hexagonal Sc3Zr3FeBi2 [P-62m, no. 189] by optB88-vdW → density of states within about 0.4 eV of the Fermi level 1.215 states/eV per atom